cubic MgNbIrZn [F-43m] / DFT (r2SCAN) / formation energy from the elements -0.38 eV per atom
RbZr6Cl7 [P3] / r2SCAN+rVV10 / formation energy from the elements -1.63 eV per atom
rhombohedral Sr7Nb2O12 [R-3] / MS2 / formation energy from the elements -2.91 eV per atom
rhombohedral Ca2Hf3N5 [R-3m] / r2SCAN+rVV10 / formation energy from the elements -1.94 eV per atom
FeRh [P4/nmm] / DFT (r2SCAN) / formation energy from the elements -0.20 eV per atom
half-Heusler titanium nickel tin / DFT (r2SCAN) / formation energy from the elements -0.58 eV per atom
orthorhombic Sr2CO4 [Pnma] / DFT (r2SCAN) / formation energy from the elements -2.55 eV per atom
rhombohedral CrVO3 [R3c] / hybrid DFT (HSE06) / formation energy from the elements -2.56 eV per atom
tetragonal Cu2BeSiSe4 [I-4] / hybrid DFT (HSE06) / formation energy from the elements -0.57 eV per atom
Ac6Sb5F3 [P2/c] / r2SCAN+rVV10 / formation energy from the elements -2.32 eV per atom
AgF [Cmcm] / rev-vdW-DF2 / formation energy from the elements -0.94 eV per atom; vs experimental value: AgF (fluorargyrite): formation enthalpy -48.9 kcal/mol (298 K)
orthorhombic K6Na3Al3H4F14 [Immm] / DFT (r2SCAN) / formation energy from the elements -2.77 eV per atom
orthorhombic ZrAu3 [Pmmn] / DFT (r2SCAN) / formation energy from the elements -0.55 eV per atom
triclinic Ca4AlSi3 [P-1] / DFT (r2SCAN) / formation energy from the elements -0.55 eV per atom
Cu2Ga2W3MoO16 [P1] / HSEsol / formation energy from the elements -1.87 eV per atom
SrCr3O4 [Pm-3n] / DFT (r2SCAN) / formation energy from the elements -2.06 eV per atom